Simulation summary

| compound | system | method | remark | result |
|---|---|---|---|---|
| α-quartz SiO2(0001) with a geminal silanol density of 9.7 × 10^14 OH/cm² | etch step (*O)2SiF2 + H2O(g) → (*O)SiF2(OH) + *OH (H2O breaking the Si-O back bond), simulation cell with a 1.44 nm² cross-section parallel to the surface | r2SCAN+rVV10 | not checked against measurements | adsorption energy before reaction (negative if bound) -0.73 eV; reaction energy (from the separated reactants to the product) -0.35 eV |
| Si(001)-(2×1)-Cl surface, one P atom located just below the surface reaction site | reaction H(g) + Cl* → HCl(g) (abstraction by a radical) at a surface Si atom, cell cross-section 2.36 nm² parallel to the surface | rev-vdW-DF2//r2SCAN+rVV10 | not checked against measurements | adsorption energy before reaction (negative if bound) -0.07 eV; reaction energy (from the separated reactants to the separated products) -1.54 eV; reaction energy (from the separated reactants to the adsorbed products, before desorption) -1.66 eV; desorption energy of the gaseous product 0.12 eV |
| H-covered Ge(111) | reaction BCl3(g) + H* → BCl2* + HCl(g) (exchange with a surface group; the two bonds swap partners) at a surface Ge atom, cell cross-section 1.25 nm² parallel to the surface | RPBE//r2SCAN+rVV10 | not checked against measurements | adsorption energy before reaction (negative if bound) 0.44 eV; reaction energy (from the separated reactants to the separated products) 0.84 eV; reaction energy (from the separated reactants to the adsorbed products, before desorption) 0.91 eV; desorption energy of the gaseous product -0.07 eV |
| bare Si0.75Ge0.25(001)-2×1 surface, epitaxially strained to silicon (−1.0%) | reaction SiH4(g) → SiH3* + H* (dissociative adsorption) at the two atoms of one dimer (bare Ge and bare Ge), cell cross-section 2.36 nm² parallel to the surface | HSE06-D3(BJ)//r2SCAN+rVV10 | not checked against measurements; one random arrangement of the alloy | adsorption energy before reaction (negative if bound) -0.51 eV; reaction energy (from the separated reactants to the product) -1.66 eV |
| clean Si(001)-(2×1) modelled with a four-dimer supercell | reaction PH3(g) → PH2* + H* (dissociative adsorption) at the two atoms of one dimer (bare Si and bare Si), cell cross-section 1.18 nm² parallel to the surface | r2SCAN+rVV10 | not checked against measurements | adsorption energy before reaction (negative if bound) -1.29 eV; reaction energy (from the separated reactants to the product) -2.39 eV |
| fluorine-terminated m-HfO2(-111) with a F surface density of 18.3 nm⁻² | ligand transfer F* + AlH(CH3)2 → H* + AlF(CH3)2, which hands H to a top Hf atom (originally bonded to 5 F and 3 O), simulation cell with a 1.31 nm² cross-section parallel to the surface | RPBE//r2SCAN+rVV10 | not checked against measurements; the starting site has a lower form; the surface is metastable, as it has a lower form | adsorption energy before reaction (negative if bound) -0.56 eV |
| H-covered diamond(111) | reaction CH3(g) + H* → CH4(g) (abstraction by a radical) at a surface C atom, cell cross-section 0.88 nm² parallel to the surface | rev-vdW-DF2//r2SCAN+rVV10 | not checked against measurements | adsorption energy before reaction (negative if bound) -0.13 eV; reaction energy (from the separated reactants to the separated products) -0.34 eV; reaction energy (from the separated reactants to the adsorbed products, before desorption) -0.48 eV; desorption energy of the gaseous product 0.14 eV |
| H-terminated Si0.5Ge0.5(100)-(2×1) with one H per dimer atom | etch step (*GeH)(*Si)2SiH + HF(g) → (*Si)2SiHF + *GeH2 (HF breaking the Si-Ge dimer bond), target Si bound before the step to H at 1.49 Å, Ge at 2.46 Å and two Si neighbours at 2.35 and 2.36 Å, 2.46 Å bond severed, in-plane cell area 1.22 nm² | HSE06-D3(BJ)//r2SCAN+rVV10 | not checked against measurements; one random arrangement of the alloy | adsorption energy before reaction (negative if bound) -0.15 eV; reaction energy (from the separated reactants to the product) -1.02 eV |
| hydroxylated monoclinic ZrO2(001) with 7.5×10¹⁴ cm⁻² bridging OH groups | reaction O-H* + Zr(NEtMe)4 → O-Zr(NEtMe)3* + HNEtMe (first ligand exchange), cell cross-section 1.07 nm² parallel to the surface | r2SCAN+rVV10 | not checked against measurements | adsorption energy before reaction (negative if bound) -2.34 eV; reaction energy (from the separated reactants to the separated products) -1.57 eV; reaction energy (from the separated reactants to the separated products, at the best site found) -2.77 eV; reaction energy (from the separated reactants to the adsorbed products, before desorption) -2.59 eV; desorption energy of the gaseous product 1.02 eV |
| InP(100)-(2×2), ending in P dimers with one H each | etch step *PH + HBr(g) → Br (on 2 In) + *PH-H (HBr splitting its H-Br bond), simulation cell with a 1.39 nm² cross-section parallel to the surface | ωB97M-V//r2SCAN+rVV10 | not checked against measurements | adsorption energy before reaction (negative if bound) -0.33 eV; reaction energy (from the separated reactants to the product) -1.28 eV |
| β-phase Si3N4 (0001) surface functionalized with NH2 at 6.0 groups/nm² and NH at 6.0 groups/nm² | etch step (*N)2(*NH)SiF + PF5(g) → (*N)2SiF2···*NH(PF4) (PF5 adding across the Si-N back bond (to *NH)), computational cell spanning 1.50 nm² in the surface plane | HSE06-D3(BJ)//r2SCAN+rVV10 with a ωB97M-V cluster correction | not checked against measurements | adsorption energy before reaction (negative if bound) -0.48 eV |
| clean SnO2(110) (rutile) | ligand transfer O* + SOCl2 → O-SOCl* + Cl*, which hands Cl to a top Sn atom (originally bonded to 5 O), simulation cell with a 1.29 nm² cross-section parallel to the surface | r2SCAN+rVV10 | not checked against measurements; sensitive to the slab's thickness | adsorption energy before reaction (negative if bound) -1.03 eV; reaction energy (from the separated reactants to the product) -2.92 eV |
| amorphous Ta2O5 surface bearing 4.7 OH groups per nm² | reaction O-H* + Ti(OiPr)4 → O-Ti(OiPr)3* + iPrOH (first ligand exchange), cell cross-section 1.27 nm² parallel to the surface | rev-vdW-DF2//r2SCAN+rVV10 | not checked against measurements; one patch of a glass that a learned potential made | adsorption energy before reaction (negative if bound) -1.95 eV; reaction energy (from the separated reactants to the separated products) -0.90 eV; reaction energy (from the separated reactants to the separated products, at the best site found) -1.35 eV; reaction energy (from the separated reactants to the adsorbed products, before desorption) -1.72 eV; desorption energy of the gaseous product 0.82 eV |
| (0001) facet of LaF3 | ligand transfer F* + HCl → Cl* + HF, which hands Cl to a top La atom (originally bonded to 9 F), simulation cell with a 1.33 nm² cross-section parallel to the surface | r2SCAN+rVV10 | not checked against measurements | adsorption energy before reaction (negative if bound) -0.56 eV; reaction energy (from the separated reactants to the separated products) -0.15 eV; reaction energy (from the separated reactants to the adsorbed products, before desorption) -0.70 eV; desorption energy of the gaseous product 0.55 eV |
| bare Cu(110) | etch step SF6(g) → 2 F (each on 2 Cu) + SF4 (on 1 Cu), where the SF4 is held only through its F, with no bond from its S to the surface (SF6 breaking its S-F bond), 1.08 nm² cell | RPBE//r2SCAN+rVV10 | not checked against measurements | adsorption energy before reaction (negative if bound) 0.20 eV; reaction energy (from the separated reactants to the product) -2.20 eV |
| clean GaAs(001)-β2(2×4) | reaction H2S(g) → SH* + H* (dissociative adsorption) at the two atoms of one dimer (bare As and bare As), upper dimer, 2.55 nm² supercell | HSE06-D3(BJ)//r2SCAN+rVV10 | not checked against measurements; the adsorbed state is at another site | adsorption energy before reaction (negative if bound) -0.89 eV |